Computed values

LaBiScAlO6 (R3, No. 146) / MACE-MPA-0 (machine-learned potential) / modulus of rigidity (Hill average): 73.89 GPa / isotropic Young's modulus in the Voigt–Reuss–Hill (VRH) scheme: 189.1 GPa / C11: 269.6 GPa / C12: 115.1 GPa / C13: 80.08 GPa / C33: 213.7 GPa